{"compound": "amorphous-phase InGaZnO4", "system": "O atom (neighbours Ga at 1.90 Å (which has 5 O), In at 2.09 Å (6 O), In at 2.10 Å (5 O); 2.55 Å from the defect) at an O vacancy (charge +2; the missing O was bonded to 2 In and 1 Zn; nearest metals Zn at 2.1 Å, In at 2.2 Å, In at 2.4 Å, Ga at 3.1 Å and Ga at 3.4 Å), broadening = 1 eV, energy calibrated to expt. ZnO peak", "method": "r²SCAN with half a core hole", "remark": "such values missed their lab check; a learned potential made the glass", "onset energy of the oxygen K-edge NEXAFS spectrum at the 0.25 Mb level [eV]": 531.39, "spectral centroid Ec of the oxygen K-edge absorption in the range 528 to 548 eV [eV]": 538.49, "position of the 1st of 3 absorption peaks at the O K edge [eV]": 533.0, "energy of the 2nd of 3 maxima in the oxygen K-edge X-ray absorption spectrum [eV]": 537.4, "energy position of peak 3 of 3 in the O K-edge absorption spectrum [eV]": 539.7}
{"compound": "amorphous mixed oxide of indium, gallium and zinc in the atomic proportions 4:1:1", "system": "O atom (neighbours In at 2.03 Å (which has 5 O), In at 2.09 Å (5 O), In at 2.19 Å (6 O); 2.68 Å from the defect) at an O vacancy (charge +2; the missing O was bonded to 3 In and 1 Ga; nearest metals Ga at 2.1 Å, In at 2.5 Å, In at 2.5 Å, In at 2.6 Å and Zn at 2.8 Å), broadening = 1 eV, energy calibrated to expt. ZnO peak", "method": "LAK with a full core hole on r²SCAN geometries", "remark": "such values missed their lab check; a learned potential made the glass", "onset energy of the oxygen K-edge NEXAFS spectrum at the 0.25 Mb level [eV]": 530.61, "spectral centroid Ec of the oxygen K-edge absorption in the range 528 to 548 eV [eV]": 538.09, "position of the 1st of 4 absorption peaks at the O K edge [eV]": 531.6, "energy of the 2nd of 4 maxima in the oxygen K-edge X-ray absorption spectrum [eV]": 534.9, "energy position of peak 3 of 4 in the O K-edge absorption spectrum [eV]": 536.8, "O K-edge NEXAFS peak position (4th of 4) [eV]": 538.6}
{"compound": "amorphous mixed oxide of indium, gallium and zinc in the atomic proportions 4:2:3", "system": "O atom (neighbours In at 2.08 Å (which has 4 O), In at 2.09 Å (5 O), In at 2.21 Å (6 O); 2.28 Å from the defect) at an O vacancy (charge +2; the missing O was bonded to 4 In; nearest metals In at 2.3 Å, In at 2.3 Å, In at 2.6 Å, In at 2.6 Å and In at 3.3 Å), broadening = 1 eV, energy calibrated to expt. ZnO peak", "method": "r²SCAN with half a core hole", "remark": "such values missed their lab check; a learned potential made the glass", "onset energy of the oxygen K-edge NEXAFS spectrum at the 0.25 Mb level [eV]": 531.04, "spectral centroid Ec of the oxygen K-edge absorption in the range 528 to 548 eV [eV]": 538.24, "position of the 1st of 2 absorption peaks at the O K edge [eV]": 532.7, "energy of the 2nd of 2 maxima in the oxygen K-edge X-ray absorption spectrum [eV]": 538.8}
{"compound": "amorphous-phase In2O3", "system": "O atom (neighbours In at 2.08 Å (which has 5 O), In at 2.28 Å (6 O), In at 2.32 Å (6 O), In at 2.52 Å (6 O)), melt-quench model no. 2, without defects, 1 eV smearing, energy calibration from the experimental ZnO peak position", "method": "LAK with a full core hole on r²SCAN geometries", "remark": "such values missed their lab check; a learned potential made the glass", "onset energy of the oxygen K-edge NEXAFS spectrum at the 0.25 Mb level [eV]": 530.77, "spectral centroid Ec of the oxygen K-edge absorption in the range 528 to 548 eV [eV]": 537.70, "O K-edge absorption peak energy (single peak) [eV]": 534.7}
{"compound": "indium gallium oxide (amorphous, 3 In per 1 Ga)", "system": "O atom (neighbours Ga at 1.90 Å (which has 4 O), In at 2.24 Å (5 O), In at 2.24 Å (6 O), In at 2.30 Å (6 O)), melt-quench model no. 2, without defects, 1 eV smearing, energy calibration from the experimental ZnO peak position", "method": "r²SCAN with half a core hole", "remark": "such values missed their lab check; a learned potential made the glass", "onset energy of the oxygen K-edge NEXAFS spectrum at the 0.25 Mb level [eV]": 532.07, "spectral centroid Ec of the oxygen K-edge absorption in the range 528 to 548 eV [eV]": 538.39, "position of the 1st of 2 absorption peaks at the O K edge [eV]": 534.5, "energy of the 2nd of 2 maxima in the oxygen K-edge X-ray absorption spectrum [eV]": 538.9}
{"compound": "amorphous In-Ga-Zn oxide (In:Ga:Zn = 1:1:2)", "system": "O atom (of a hydroxyl; neighbours Ga at 1.97 Å (which has 5 O), Zn at 2.10 Å (4 O), Zn at 2.21 Å (4 O); H at 0.971 Å; 0.97 Å from the defect) at interstitial H (charge +1; as a hydroxyl; nearest metals Ga at 2.3 Å, Zn at 2.4 Å, Zn at 2.5 Å, Zn at 2.6 Å and In at 3.1 Å), 1 eV broadening, energy scale calibrated to ZnO's measured peak", "method": "r²SCAN with half a core hole", "remark": "such values missed their lab check; a learned potential made the glass", "onset energy of the oxygen K-edge NEXAFS spectrum at the 0.25 Mb level [eV]": 534.05, "spectral centroid Ec of the oxygen K-edge absorption in the range 528 to 548 eV [eV]": 539.90, "position of the 1st of 3 absorption peaks at the O K edge [eV]": 535.8, "energy of the 2nd of 3 maxima in the oxygen K-edge X-ray absorption spectrum [eV]": 539.2, "energy position of peak 3 of 3 in the O K-edge absorption spectrum [eV]": 542.4}
{"compound": "amorphous mixed oxide of indium, gallium and zinc in the atomic proportions 5:1:3", "system": "O atom (neighbours Zn at 1.94 Å (which has 4 O), In at 2.16 Å (6 O), In at 2.17 Å (6 O), In at 2.23 Å (6 O)), melt-quench model no. 4, without defects, 1 eV smearing, energy calibration from the experimental ZnO peak position", "method": "r²SCAN with half a core hole", "remark": "such values missed their lab check; a learned potential made the glass", "onset energy of the oxygen K-edge NEXAFS spectrum at the 0.25 Mb level [eV]": 532.05, "spectral centroid Ec of the oxygen K-edge absorption in the range 528 to 548 eV [eV]": 538.29, "position of the 1st of 3 absorption peaks at the O K edge [eV]": 534.1, "energy of the 2nd of 3 maxima in the oxygen K-edge X-ray absorption spectrum [eV]": 539.1, "energy position of peak 3 of 3 in the O K-edge absorption spectrum [eV]": 545.7}
{"compound": "amorphous In-Ga-Zn oxide (In:Ga:Zn = 1:3:2)", "system": "O atom (neighbours Ga at 1.82 Å (which has 4 O), Ga at 1.86 Å (5 O), In at 2.25 Å (6 O)), defect-free, quenched sample 1, 1 eV broadening, energy scale calibrated to ZnO's measured peak", "method": "r²SCAN with half a core hole", "remark": "such values missed their lab check; a learned potential made the glass", "onset energy of the oxygen K-edge NEXAFS spectrum at the 0.25 Mb level [eV]": 532.44, "spectral centroid Ec of the oxygen K-edge absorption in the range 528 to 548 eV [eV]": 538.83, "position of the 1st of 4 absorption peaks at the O K edge [eV]": 535.8, "energy of the 2nd of 4 maxima in the oxygen K-edge X-ray absorption spectrum [eV]": 537.8, "energy position of peak 3 of 4 in the O K-edge absorption spectrum [eV]": 540.5, "O K-edge NEXAFS peak position (4th of 4) [eV]": 544.7}
{"compound": "amorphous mixed oxide of indium, gallium and zinc in the atomic proportions 2:1:2", "system": "O atom (neighbours Ga at 1.84 Å (which has 4 O), Zn at 2.09 Å (4 O), In at 2.23 Å (6 O), In at 2.30 Å (6 O)), melt-quench model no. 4, without defects, 1 eV smearing, energy calibration from the experimental ZnO peak position", "method": "LAK with a full core hole on r²SCAN geometries", "remark": "such values missed their lab check; a learned potential made the glass", "onset energy of the oxygen K-edge NEXAFS spectrum at the 0.25 Mb level [eV]": 531.94, "spectral centroid Ec of the oxygen K-edge absorption in the range 528 to 548 eV [eV]": 538.66, "position of the 1st of 4 absorption peaks at the O K edge [eV]": 534.0, "energy of the 2nd of 4 maxima in the oxygen K-edge X-ray absorption spectrum [eV]": 537.9, "energy position of peak 3 of 4 in the O K-edge absorption spectrum [eV]": 541.2, "O K-edge NEXAFS peak position (4th of 4) [eV]": 546.1}
{"compound": "amorphous mixed oxide of indium, gallium and zinc in the atomic proportions 5:1:6", "system": "O atom (of a hydroxyl; neighbours Zn at 2.03 Å (which has 4 O), In at 2.25 Å (6 O), In at 2.33 Å (6 O); H at 0.971 Å; 0.97 Å from the defect) at interstitial H (charge +1; as a hydroxyl; nearest metals Zn at 2.4 Å, Zn at 2.6 Å, In at 2.7 Å, In at 2.9 Å and Zn at 3.0 Å), broadening = 1 eV, energy calibrated to expt. ZnO peak", "method": "r²SCAN with half a core hole", "remark": "such values missed their lab check; a learned potential made the glass", "onset energy of the oxygen K-edge NEXAFS spectrum at the 0.25 Mb level [eV]": 533.79, "spectral centroid Ec of the oxygen K-edge absorption in the range 528 to 548 eV [eV]": 539.77, "position of the 1st of 2 absorption peaks at the O K edge [eV]": 536.0, "energy of the 2nd of 2 maxima in the oxygen K-edge X-ray absorption spectrum [eV]": 539.3}
{"compound": "amorphous mixed oxide of indium, gallium and zinc in the atomic proportions 3:1:1", "system": "O atom (neighbours Ga at 1.89 Å (which has 5 O), In at 2.03 Å (4 O), In at 2.17 Å (5 O); 2.61 Å from the defect) at an O vacancy (charge +2; the missing O was bonded to 4 In; nearest metals In at 2.4 Å, Ga at 2.4 Å, In at 2.6 Å, In at 2.7 Å and In at 2.7 Å), broadening = 1 eV, energy calibrated to expt. ZnO peak", "method": "r²SCAN with a full core hole", "remark": "such values missed their lab check; a learned potential made the glass; the structure isn't a minimum in HSE06", "onset energy of the oxygen K-edge NEXAFS spectrum at the 0.25 Mb level [eV]": 531.51, "spectral centroid Ec of the oxygen K-edge absorption in the range 528 to 548 eV [eV]": 538.24, "position of the 1st of 4 absorption peaks at the O K edge [eV]": 533.9, "energy of the 2nd of 4 maxima in the oxygen K-edge X-ray absorption spectrum [eV]": 538.2, "energy position of peak 3 of 4 in the O K-edge absorption spectrum [eV]": 541.7, "O K-edge NEXAFS peak position (4th of 4) [eV]": 547.2}